{"formula": "Sc3MgN", "sg": "No. 221", "xc": "HSE06", "remark": "doubtful: it includes the strain energy of another functional's geometry", "E_f [eV/atom]": -0.9}
{"formula": "AlZn2Cu3", "sg": "No. 65", "xc": "HSE06", "E_f [eV/atom]": -0.2}
{"formula": "Au2Nb2TaHf3", "sg": "No. 107", "xc": "LDA", "remark": "doubtful: it includes the strain energy of another functional's geometry", "E_f [eV/atom]": -0.2}
{"formula": "BS", "sg": "R3m", "xc": "rev-vdW-DF2", "E_f [eV/atom]": -0.5}
{"formula": "CuGaSTe", "sg": "I212121", "xc": "GGA-PBEsol", "E_f [eV/atom]": -0.4}
{"formula": "Nb5TaN6", "sg": "No. 155", "xc": "LDA", "remark": "doubtful: it includes the strain energy of another functional's geometry", "E_f [eV/atom]": -1.6}
{"formula": "MgSrAsI", "sg": "No. 166", "xc": "r2SCAN+D3(BJ)", "E_f [eV/atom]": -1.5}
{"formula": "Na3HF2", "sg": "No. 164", "xc": "PET-MAD-S 1.6 (machine-learned potential)", "E_f [eV/atom]": -2.1}
{"formula": "CuLa2CaBa", "sg": "No. 123", "xc": "LAK", "remark": "doubtful: it includes the strain energy of another functional's geometry", "E_f [eV/atom]": 0.1}
{"formula": "SrSbO3", "sg": "No. 148", "xc": "r2SCAN+rVV10", "remark": "doubtful: it includes the strain energy of another functional's geometry", "E_f [eV/atom]": -2.3}
{"formula": "Rb2As2Cl3F5", "sg": "P1", "xc": "r²SCAN", "E_f [eV/atom]": -2.1}
{"formula": "Al2Sn2SeS3", "sg": "Fmm2", "xc": "r²SCAN", "E_f [eV/atom]": -0.8}
{"formula": "Cs2K2BeBi2", "sg": "R3m", "xc": "r²SCAN", "E_f [eV/atom]": -0.4}
{"formula": "ordered Ta1.5Nb0.5Mo", "sg": "No. 123", "xc": "SCAN", "E_f [eV/atom]": -0.1}
{"formula": "Hf2ZrTiS4Se4", "sg": "C2/m", "xc": "r2SCAN+rVV10", "remark": "doubtful: it includes the strain energy of another functional's geometry", "E_f [eV/atom]": -1.6}
{"formula": "Al4In2P5As", "sg": "No. 156", "xc": "r²SCAN", "E_f [eV/atom]": -0.6}